Crystal, Symmetry, Case, measured, Functional, Remark, Surface energy per unit area [J/m^2]
InPd₄Si, "Pnma, no. 62", (001) face, -, r²SCAN, -, 1.30
AlFe₃Sc₂, "P6₃/mmc, no. 194", (11-23) face, -, r²SCAN, -, 1.92
TiS, "P-6m2, no. 187", (20-21) face, -, r²SCAN, -, 1.71
Fe₂ScSi₂, "Pbcm, no. 57", (001) face, -, r²SCAN, -, 1.93
CaTaN2, R-3m, (10-14) surface, -, GGA-PBEsol, -, 1.03
Ba₂O₅S, "I4/mcm, no. 140", (213) face, -, r²SCAN, perhaps lowered by a distortion, 0.31
ordered HgGeAs₁.₅P₀.₅, "C2, no. 5", (110) face, -, r²SCAN, -, 0.53
Pt₂YSi, "Pnma, no. 62", (110) face, -, r²SCAN, -, 1.48
Ti5Rh, Cmcm, (001) surface, -, r²SCAN, -, 2.08
CsNaPbO3, C2/c, (110) surface, -, r2SCAN+rVV10, -, 0.51
GdAsO₃, "P2₁/c, no. 14", (100) face, -, r²SCAN, -, 0.39
InScSe₂, "R-3m, no. 166", (0001) face, -, r2SCAN+rVV10, may be polar, 0.62
Co2GaAl, P4/mmm, (001) surface, -, r²SCAN, -, 2.51
Rb₂AsCl₅, "P2₁/c, no. 14", (100) face, -, r2SCAN+rVV10, -, 0.17
Ti2Ni-type RhHf₂, -, (110) face, -, r²SCAN, -, 2.03
orthorhombic NiMnSi, -, (112) face, -, r²SCAN, -, 1.86
InCoGe, "Pnma, no. 62", (001) face, -, r²SCAN, -, 0.95
FeCo6, R-3, (21-31) surface, -, r²SCAN, -, 2.43
Ca2Pd3Cu, R-3m, (0001) surface, -, r²SCAN, -, 1.19
MgThC, "P4/nmm, no. 129", (210) face, -, r²SCAN, -, 1.08
Co₄Fe₃, "I4/mmm, no. 139", (112) face, -, r²SCAN, -, 2.88
AlFe₈, "I4/mmm, no. 139", (301) face, -, r²SCAN, -, 2.36
delafossite GaAgO₂, "R-3m, no. 166", (01-12) face, -, r²SCAN, -, 0.82
Hg₃S₂F₂, "I2₁3, no. 199", (100) face, -, r2SCAN+rVV10, -, 0.60
Mo₃Ti₃B₄, "Amm2, no. 38", (120) face, -, r²SCAN, -, 3.27
Ga₅NiSc, "P4/mmm, no. 123", "(112) face, spin polarization neglected", -, r²SCAN, -, 0.96
CoAs, P63/mmc, (21-30) surface, -, r2SCAN+rVV10, -, 1.60
Al₂CoMn, "P4/mmm, no. 123", (102) face, -, r²SCAN, -, 1.94
Cu3NiCr8S16, R3m, (10-11) surface, -, r²SCAN, -, 0.84
CdAg₂SiSe₃S, "Cm, no. 8", (11-2) face, -, r²SCAN, -, 0.36
GaSc₃O₆, "R-3, no. 148", (21-31) face, -, r²SCAN, -, 1.40
stishovite (SiO₂), -, (100) face, SiO2 (amorphous): mean surface energy 0.26 J/m² (siloxane (Si-O-Si) surface), r²SCAN, -, 1.34